CuGaSiO4 (Imma) / HSE12s / theoretical band gap 1.6 eV